compound  case  method  remark  result
shorted metal-ferroelectric-metal structure of Pca2_1 Hf0.5Zr0.5O2(001) with Mo(110) as top and bottom electrodes  8 cation planes thick, ordered alloy, bcc Mo strained to fit the film, abrupt single-domain model, polarization counted from cubic fluorite, with 1/2 O added and 1/2 H added for each outermost cation at its top interface, at the bottom electrode  r²SCAN+rVV10  this method missed its lab check; includes any change in the interface's bonding  change in the interfacial barrier EC − EF on ferroelectric switching (P away from minus toward the electrode) 0.19 eV; electron barrier change ΔΦn upon switching, scaled to the thick-film limit (polarization away from the electrode minus toward it) 0.20 eV; effective electrode screening length (λ_eff) 0.016 Å
shorted FeCAP made of (001)-oriented Pca21 HfO2 and (0001)-oriented, boron-terminated ZrB2 electrodes  8 cation layers, mismatch taken up by straining the AlB2-type ZrB2, abrupt interfaces, no domain walls, P = 0 taken at cubic fluorite  PBEsol with a finer k-mesh on r²SCAN+rVV10 geometries  the same calculation in r2SCAN+rVV10 missed its lab check; includes any change in the interface's bonding  change in the interfacial barrier EC − EF on ferroelectric switching (P away from minus toward the electrode) -0.67 eV
shorted metal-ferroelectric-metal structure of Pca2_1 ZrO2(001) with Mo(110) as top and bottom electrodes  t = 8 cation planes, Mo (bcc) strained to film, abrupt, single-domain, P relative to Fm-3m fluorite  PBEsol on r²SCAN+rVV10 geometries  the same calculation in r2SCAN+rVV10 missed its lab check; includes any change in the interface's bonding  change in the interfacial barrier EC − EF on ferroelectric switching (P away from minus toward the electrode) 0.19 eV
wurtzite Al0.67Sc0.33N(0001) capacitor with short-circuited Mo(110) electrodes  8 cation planes thick, ordered alloy with zigzag chains of the rarer cation, bcc Mo strained to fit the film, abrupt single-domain model, with 2/3 N added for each outermost cation at its top interface, at the top electrode  LDA on r²SCAN+rVV10 geometries  the same calculation in r2SCAN+rVV10 missed its lab check; an electrode reconstructed; includes any change in the interface's bonding  change in the interfacial barrier EC − EF on ferroelectric switching (P away from minus toward the electrode) 0.12 eV
shorted FeCAP made of (001)-oriented Pca21 Hf0.5Zr0.5O2 and (111)-oriented, nitrogen-terminated VN electrodes  d = 8 cation planes, ordered cation sublattice, B1-phase VN strained to be commensurate with the film, one domain, abrupt junctions, P referred to the cubic fluorite parent phase  spin-polarized r²SCAN+rVV10 on geometries relaxed without spin  the same calculation in r2SCAN+rVV10 missed its lab check; an electrode reconstructed; sensitive to spin; includes any change in the interface's bonding  change in the interfacial barrier EC − EF on ferroelectric switching (P away from minus toward the electrode) -0.97 eV
a shorted capacitor of polar (Pca21) Hf0.5Zr0.5O2 (001) between Ti-ended TiN(111) electrodes  8 cation planes thick, ordered alloy, rock-salt TiN strained to fit the film, abrupt single-domain model, polarization counted from cubic fluorite, with 1/6 O removed for each outermost cation at its top interface, at the bottom electrode  r²SCAN+rVV10  this method missed its lab check; a band edge is near the Fermi level in r2SCAN+rVV10, so carriers may spill into the film; includes any change in the interface's bonding  change in the interfacial barrier EC − EF on ferroelectric switching (P away from minus toward the electrode) 0.34 eV; electron barrier change ΔΦn upon switching, scaled to the thick-film limit (polarization away from the electrode minus toward it) 0.39 eV; effective electrode screening length (λ_eff) 0.031 Å
wurtzite Zn0.67Mg0.33O(0001) film sandwiched between Nb-terminated NbN(111) electrodes under short-circuit conditions  8 cation monolayers, zigzag-chain minority-cation order, rs-NbN epitaxially strained to the film, single-domain state  r²SCAN+rVV10  this method missed its lab check; an interface reacted; carriers spilled into the film in r2SCAN+rVV10, so barriers and fields reflect a pinned band edge, not the interface; includes any change in the interface's bonding  change in the interfacial barrier EC − EF on ferroelectric switching (P away from minus toward the electrode) 0.74 eV; electron barrier change ΔΦn upon switching, scaled to the thick-film limit (polarization away from the electrode minus toward it) 0.78 eV; effective electrode screening length (λ_eff) 0.042 Å
BaTiO3(001) thin-film capacitor (polar tetragonal P4mm phase) with Ni-terminated NiAl(001) electrodes at zero bias (short circuit)  17 cation planes with TiO2 outermost, NiAl (structure type CsCl) strained to the film's in-plane cell, sharp-interface monodomain model  r²SCAN+rVV10  this method missed its lab check; carriers spilled into the film in r2SCAN+rVV10, so barriers and fields reflect a pinned band edge, not the interface; includes any change in the interface's bonding  change in the interfacial barrier EC − EF on ferroelectric switching (P away from minus toward the electrode) 0.37 eV; electron barrier change ΔΦn upon switching, scaled to the thick-film limit (polarization away from the electrode minus toward it) 0.48 eV; effective electrode screening length (λ_eff) 0.062 Å
wurtzite Al0.67Sc0.33N(0001) film sandwiched between Ti-terminated TiN(111) electrodes under short-circuit conditions  8 cation planes thick, ordered alloy with zigzag chains of the rarer cation, rock-salt TiN strained to fit the film, abrupt single-domain model, with 2/3 N added for each outermost cation at its top interface, at the top electrode  PBEsol on r²SCAN+rVV10 geometries  the same calculation in r2SCAN+rVV10 missed its lab check; the electrode is strained by up to 5.6%; an electrode reconstructed; includes any change in the interface's bonding  change in the interfacial barrier EC − EF on ferroelectric switching (P away from minus toward the electrode) 0.15 eV
a shorted capacitor of tetragonal (P4mm) BaTiO3 (001) between Au(001) electrodes  17 cation planes thick, ending in TiO2, fcc Au strained to fit the film, abrupt single-domain model  PBEsol on r²SCAN+rVV10 geometries  the same calculation in r2SCAN+rVV10 missed its lab check; sensitive to the k-mesh; carriers spilled into the film in r2SCAN+rVV10, so barriers and fields reflect a pinned band edge, not the interface; includes any change in the interface's bonding  change in the interfacial barrier EC − EF on ferroelectric switching (P away from minus toward the electrode) 0.15 eV
TiN(001)/P4mm-BaTiO3(001)/TiN(001) capacitor under short-circuit boundary conditions  17 cation planes thick, ending in BaO, rock-salt TiN strained to fit the film, abrupt single-domain model  PBEsol on r²SCAN+rVV10 geometries  the same calculation in r2SCAN+rVV10 missed its lab check; the electrode is strained by up to 6.1%; carriers spilled into the film in r2SCAN+rVV10, so barriers and fields reflect a pinned band edge, not the interface; includes any change in the interface's bonding  change in the interfacial barrier EC − EF on ferroelectric switching (P away from minus toward the electrode) -0.47 eV
short-circuited Pt(111)/Hf0.5Zr0.5O2(111)/Pt(111) capacitor with the film in the ferroelectric Pca2_1 phase  6-cation-plane slab with ordered cations, fcc Pt epitaxially strained to the slab, atomically abrupt contacts, no domain walls, zero of polarization at cubic fluorite  PBEsol on r²SCAN+rVV10 geometries  the same calculation in r2SCAN+rVV10 missed its lab check; an electrode reconstructed; includes any change in the interface's bonding  change in the interfacial barrier EC − EF on ferroelectric switching (P away from minus toward the electrode) -0.01 eV
shorted metal-ferroelectric-metal structure of Pca2_1 Hf0.5Zr0.5O2(111) with Ru(0001) as top and bottom electrodes  6 cation planes thick, ordered alloy, hcp Ru strained to fit the film, abrupt single-domain model, polarization counted from cubic fluorite, with 1/2 F added for each outermost cation at its top interface, at the bottom electrode  PBEsol on r²SCAN+rVV10 geometries  the same calculation in r2SCAN+rVV10 missed its lab check; includes any change in the interface's bonding  change in the interfacial barrier EC − EF on ferroelectric switching (P away from minus toward the electrode) -0.16 eV
P4mm PbZr0.5Ti0.5O3(001) slab between two RuO2-terminated SrRuO3(001) electrodes held at the same potential  17 cation planes thick, ending in PbO, ordered alloy, cubic perovskite SrRuO3 strained to fit the film, abrupt single-domain model  PBEsol with a finer k-mesh on r²SCAN+rVV10 geometries  the same calculation in r2SCAN+rVV10 missed its lab check; sensitive to spin; includes any change in the interface's bonding  change in the interfacial barrier EC − EF on ferroelectric switching (P away from minus toward the electrode) 1.06 eV
P4mm PbTiO3(001) slab between two SrO-terminated SrNbO3(001) electrodes held at the same potential  17 cation planes with TiO2 outermost, SrNbO3 (Pm-3m perovskite) strained to the film's in-plane cell, sharp-interface monodomain model  spin-polarized r²SCAN+rVV10 on geometries relaxed without spin  the same calculation in r2SCAN+rVV10 missed its lab check; sensitive to the k-mesh; carriers spilled into the film in r2SCAN+rVV10, so barriers and fields reflect a pinned band edge, not the interface; includes any change in the interface's bonding  change in the interfacial barrier EC − EF on ferroelectric switching (P away from minus toward the electrode) 0.47 eV
(0001)-oriented wurtzite-type Ga0.67Sc0.33N between N-terminated WN(0001) electrodes at zero bias  t = 8 cation layers, ordered zigzag chains of minority cations, WN (NiAs type) strained to film, monodomain, abrupt interfaces  r²SCAN+rVV10  this method missed its lab check; an electrode reconstructed; includes any change in the interface's bonding  change in the interfacial barrier EC − EF on ferroelectric switching (P away from minus toward the electrode) 0.47 eV; electron barrier change ΔΦn upon switching, scaled to the thick-film limit (polarization away from the electrode minus toward it) 0.49 eV; effective electrode screening length (λ_eff) 0.019 Å